First-principles data

r2SCAN+rVV10 run on Bi4Si3O12(110) with a Ti3InN(110) overlayer finished: shortest interfacial contact distance = 1.78 Å, interfacial dipole = -0.736 eV
r2SCAN+rVV10 run on B4C(010) with a CsAgO(101) overlayer finished: shortest interfacial contact distance = 1.39 Å, interfacial dipole = -3.32 eV
r2SCAN+rVV10 run on RbI(100) with a Ti5Te4(110) overlayer, fit 2 finished: shortest interfacial contact distance = 3.15 Å, interfacial dipole = 0.962 eV
r2SCAN+rVV10 run on NbAs2(001) with a CuAl2(110) overlayer finished: shortest interfacial contact distance = 2.56 Å, contact potential difference Φ(CuAl2) − Φ(NbAs2) = 0.516 eV